Computed values

## ThMn7Pt23Au (Amm2)
r²SCAN results
bulk modulus K: 213 GPa

## monoclinic Pr2GaIrO6 (P21/c)
r²SCAN results
V/N: 12.2 Å³/atom